Simulation summary

| formula | symmetry | case | theory | remark | result |
|---|---|---|---|---|---|
| tetragonal BaTiO₃ | P4mm, tetragonal | substitutional As on the Ba site | r²SCAN | the perfect host is probably unstable at 0 K | unpaired-electron count n_unp at a net charge of +3 0.0; unpaired-electron count n_unp at a net charge of +2 1; unpaired-electron count n_unp at a net charge of +1 0.0; As local moment for q = +2 (PAW sphere) 0.25 μB |
| hafnon (HfSiO₄) | - | substitutional Sb on the Si site | r²SCAN | - | unpaired-electron count n_unp at a net charge of +1 0.0; unpaired-electron count n_unp at a net charge of 0 1; unpaired-electron count n_unp at a net charge of -1 0.0; Sb local moment for q = 0 (PAW sphere) 0.25 μB |
| Ge | - | substitutional Te | r²SCAN | - | unpaired-electron count n_unp at a net charge of +2 0.0; unpaired-electron count n_unp at a net charge of +1 1; unpaired-electron count n_unp at a net charge of 0 0.0; Te local moment for q = +1 (PAW sphere) 0.08 μB |
| ordered In₀.₁₂₅Al₀.₈₇₅N | Cm, monoclinic | substitutional Ag on the Al site, ordered alloy, Wyckoff position 2a, coordinated by 4 N at an average distance of 1.91 Å | r²SCAN | the spin is unsure | unpaired-electron count n_unp at a net charge of 0 2; unpaired-electron count n_unp at a net charge of -1 1; unpaired-electron count n_unp at a net charge of -2 0.0 |